DFT results

| Formula | Method | Remark | Result | lab value |
|---|---|---|---|---|
| Ir (111)/ZrC (001) interface | r2SCAN+rVV10 | this method failed its lab check | work of separation W_sep 3.48 J m-2; adhesion work (no more than twice the surface energy of the metal) 3.48 J m-2; contact angle 79 degrees | - |
| interface between a-Ta0.7Y0.3O2.2 and SiGe | r2SCAN with hybrid band edges | a learned potential made the glass; this method failed its lab check | barrier height for electrons going from SiGe to Ta0.7Y0.3O2.2 1.37 eV; barrier height for holes going from SiGe to Ta0.7Y0.3O2.2 3.604 eV | - |
| ZrZn on GaN(000-1) | r²SCAN | - | interfacial energy -0.12 J m-2 | - |
| Er3Si5/Si (111) Schottky contact, with segregated F | r2SCAN with HSE06 band edges | this method failed its lab check; 4f levels left out | n-SBH 0.22 eV; p-SBH 0.90 eV | - |
| CaIn2P2 (10-10) on top of NaBr (100) | r2SCAN+rVV10 with HSE06 band edges | - | barrier height for holes going from CaIn2P2 to NaBr 4.47 eV; barrier height for electrons going from NaBr to CaIn2P2 0.27 eV | - |
| TiP on AlGaN2(10-10) | r²SCAN | - | interfacial energy 1.51 J m-2 | - |
| orthorhombic CaSnO3 (001)/BaSnO3 (110) | r2SCAN+rVV10 | - | ideal work of separation 3.12 J m-2; d_min across the interface 2.04 angstrom; interface dipole energy -0.02 eV | - |
| Cd3Rh on top of a-ZrO2 | r2SCAN with HSE06 band edges | a learned potential made the glass; doubtful | p-SBH 4.036 eV | - |
| TiC/ZnO (10-10) Schottky contact | r²SCAN | - | interfacial energy -2.99 J m-2 | - |
| Ge/Zn0.8125Mg0.1875Se on Ge(110) | HSE06 + SOC | this method failed a lab check: barrier for electrons | barrier height for electrons going from Ge to Zn0.8125Mg0.1875Se 0.095 eV | - |
| Y5Si3/Si (001) Schottky contact, with segregated Zr | r²SCAN | - | interfacial energy 0.15 J m-2 | - |
| hexagonal C (0001)/cubic HfO2 (111) | r2SCAN+rVV10 | this method failed a lab check: work of separation | work of separation W_sep 0.40 J m-2 | - |
| I41/amd TiO2(101) on Fm-3m GeTe(110) | r2SCAN+rVV10 with HSE06 band edges | - | barrier height for holes going from TiO2 to GeTe -3.53 eV; barrier height for electrons going from GeTe to TiO2 -0.22 eV | - |
| AgCuS (001) on top of La2SiO5 (100) | r2SCAN+rVV10 with HSE06 band edges | - | barrier height for holes going from AgCuS to La2SiO5 2.41 eV; barrier height for electrons going from La2SiO5 to AgCuS -2.71 eV | - |
| largely disordered La3W on amorphous HfO2 | r2SCAN with HSE06 band edges | a learned potential made the glass; doubtful | p-SBH 4.581 eV | - |
| HfRu/AlN (000-1) Schottky contact | r2SCAN with HSE06 band edges | this method failed its lab check | n-SBH 2.44 eV; p-SBH 3.16 eV | - |
| largely disordered LaRe on top of a-HfO2, with 2 interfacial O atoms per nm² | r²SCAN | a learned potential made the glass | separated-electrode WF 2.818 eV; work of adhesion W_ad for rigid separation 3.702 J m-2 | - |
| HfY on top of a-Al2O3 | r²SCAN | a learned potential made the glass; this method failed a lab check: effective work function on HfO₂ | effective work function 3.419 eV | - |
| AlGaAs (Al content 6.25%)/AlAsP (P content 12.5%) heterojunction, strained to GaAs (110) | HSE06 + SOC | - | barrier height for electrons going from Al0.0625Ga0.9375As to AlAs0.875P0.125 0.010 eV; barrier height for holes going from Al0.0625Ga0.9375As to AlAs0.875P0.125 0.599 eV; computed bandgap of Al0.0625Ga0.9375As 1.377 eV; computed bandgap of AlAs0.875P0.125 1.987 eV | - |
| Zr on top of a-HfSiO4 | r²SCAN | a learned potential made the glass | separated-electrode WF 3.299 eV; work of adhesion W_ad for rigid separation 2.707 J m-2 | - |
| CrB2/diamond (111) Schottky contact | r2SCAN with HSE06 band edges | this method failed its lab check | n-SBH 4.76 eV; p-SBH 0.54 eV | - |
| SrMg (100)/Ga2AsP (100) [zincblende (110)] | r2SCAN+rVV10 | - | minimum atom–atom distance between film and substrate 2.51 angstrom; interface dipole potential -1.15 eV | - |
| CuS2/diamond (001) Schottky contact | r2SCAN with HSE06 band edges | this method failed its lab check | n-SBH 4.07 eV; p-SBH 1.23 eV | - |
| YSb (100)/GeS (100) stack | r2SCAN+rVV10 with HSE06 band edges | this method failed a lab check: a barrier's change between two metals on one substrate | n-SBH 0.86 eV; p-SBH 0.83 eV | - |
| WB2/AlN (000-1) Schottky contact | r²SCAN | - | interfacial energy 1.80 J m-2 | - |
| Ni2Si/Si (001) Schottky contact, with segregated W | r²SCAN | - | interfacial energy 1.28 J m-2 | - |
| HfTe5 (010)/Zn3Mo2O9 (001) stack | r2SCAN+rVV10 with HSE06 band edges | this method failed a lab check: a barrier's change between two metals on one substrate | n-SBH 1.97 eV; p-SBH 2.44 eV | - |
| amorphous Ge0.6Mg0.4O1.37N0.15 on GaN | r2SCAN with hybrid band edges | a learned potential made the glass | barrier height for holes going from GaN to Ge0.6Mg0.4O1.37N0.15 1.318 eV | - |
| Ti3AlC2/AlN (0001) Schottky contact | r²SCAN | - | interfacial energy 0.02 J m-2 | - |
| Rh (111)/Li2O (110) interface | r2SCAN+rVV10 | this method failed a lab check: a work of adhesion's change between two substrates | work of separation W_sep 1.49 J m-2; adhesion work (no more than twice the surface energy of the metal) 1.49 J m-2; contact angle 116 degrees | - |
| Ag (001)/SnO2 (100) interface | r2SCAN+rVV10 with HSE06 band edges | - | n-SBH -0.71 eV | Ag on SnO2: Schottky barrier for electrons 0.65 eV (298 K, photoresponse) |
| KN3 (112)/CoAsS (010) | r2SCAN+rVV10 | - | work of separation W_sep 0.43 J m-2; minimum atom–atom distance between film and substrate 2.05 angstrom; interface dipole potential -0.78 eV | - |